Computed values

Calculations on Pca2₁ HfO2 (clamped to the polar phase's (101) plane at -1% biaxial strain, in its own lowest orientation) with DFT-r2SCAN (remark: not checked against measurements) yield a relative energy (polar Pca2_1 film = 0) of 0.0 meV per formula unit.